Compound & Symmetry & Theory & ΔH$_f$ [eV/atom] & lab value \\
\hline
B$_4$TaZr & Immm & r2SCAN & -0.88 & - \\
Al$_3$Sc$_4$Tc$_3$Zr$_2$ & P-3m1 & r2SCAN & -0.43 & - \\
ordered PtHg$_{0.2}$Zn$_{0.8}$ & P4/mmm & r2SCAN & -0.51 & - \\
AlAsBeTe & Pmm2 & r2SCAN & -0.48 & - \\
MnO$_3$Ti & Pnma & r2SCAN+U & -2.79 & MnO3Ti (R-3): formation enthalpy -1354 kJ/mol (298 K) \\
C$_3$Ce$_3$Mn & Cmcm & r2SCAN & -0.28 & - \\
ordered Hf$_{0.25}$Zr$_{1.75}$O$_3$S & P222$_1$ & r2SCAN & -3.24 & - \\
AlAs$_2$Ge$_2$LiSi$_5$ & P3m1 & r2SCAN & -0.18 & - \\
AsF$_2$LiMoO$_4$ & P2$_1$2$_1$2 & r2SCAN+rVV10 & -2.12 & - \\
Cu$_7$Ni$_4$O$_{14}$Ti$_2$V & C2/m & r2SCAN+U & -1.56 & - \\
HgZn3O4 & Pmn21 & r2SCAN & -1.27 & - \\
Ba8Al16O31 & C2 & r2SCAN & -3.27 & - \\
B$_3$LaO$_9$Ra$_3$ & R-3 & r2SCAN & -3.06 & - \\
CaIn$_2$NbZr$_2$ & P4/mmm & PBEsol & -0.27 & - \\
Cr23C6-type B$_6$Co$_{23}$ & - & r2SCAN & -0.08 & - \\
Al$_3$CZr$_5$ & P6$_3$/mcm & r2SCAN & -0.57 & - \\